At the PET-MAD, on a structure that it relaxed and DFT didn't level, In1 Rh2 Y2 (201) [P4/mbm, No. 127] shows a N adsorption energy from a machine-learned potential (structure relaxed with the same potential) of -0.52 eV.

According to r2SCAN meta-GGA, Ca1 Ir1 Os1 Si2 (001) [I4̄m2, No. 119] (alternative slab cut) has a surface energy σ of 1.35 J/m².

At the r2SCAN meta-GGA level, Ag1 Pd1 Pt1 (110) [Imm2, No. 44] shows a work function Φ of 5.15 eV.

According to PBE plus HSE06's difference at one k-point, with HSE06 band edges, tellurium impurity in 4-µm-thick silicon with a doping concentration of 1×10^16 cm^-3 has a first trap energy level (ET − EV) of 0.643 eV and a position of the last level below the conduction band minimum (CBM) of 0.210 eV.